Computed values

## Cs₄Sb₂O₅ (Cm), neutral O monovacancy (3-fold site), 44-atom supercell
hybrid DFT (HSE06) results
calculated maximum gap around the Fermi energy: 2.249 eV
calculated E_gap (HOMO-LUMO): 2.249 eV

## In2Al6AsSb7 (P3m1)
r²SCAN+rVV10 results
calculated maximum gap around the Fermi energy: 0.335 eV
calculated E_gap (HOMO-LUMO): 0.335 eV

## InGa₄P₄As (R3m)
PBE0+SOC results
calculated maximum gap around the Fermi energy: 2.399 eV
calculated E_gap (HOMO-LUMO): 2.399 eV

## Cu₂HgGeS₃Se (Cm), Cd substitutional on Hg, 1 out of 4
hybrid DFT (HSE06) results
calculated maximum gap around the Fermi energy: 1.105 eV
calculated E_gap (HOMO-LUMO): 1.105 eV

## In₅GaTeSe₅ (P3m1), neutral Ga antisite on the In site (site 4 of 5), 36-atom supercell
GW (G0W0 from r²SCAN) results
calculated maximum gap around the Fermi energy: 1.196 eV
calculated E_gap (HOMO-LUMO): 1.196 eV

## Ga3AlSeTe5 (Cm), S substituting for Se, 1 in 5
DFT (LDA) results
calculated maximum gap around the Fermi energy: 0.317 eV
calculated E_gap (HOMO-LUMO): 0.317 eV

## silver aluminum selenide (AgAlSe₂) (P-4m2), neutral Se monovacancy, 32-atom supercell
DFT (r2SCAN) results
calculated maximum gap around the Fermi energy: 1.045 eV
calculated E_gap (HOMO-LUMO): 1.045 eV
experiment: undoped AgAlSe2 (chalcopyrite, I-42d): band gap = 2.55 eV

## Cd₃Zn₂S₄Te (C2), Ag substitutional on Cd (site 1 of 3), 1 out of 9
hybrid DFT (HSE06) results
remark: doubtful
calculated maximum gap around the Fermi energy: 0.956 eV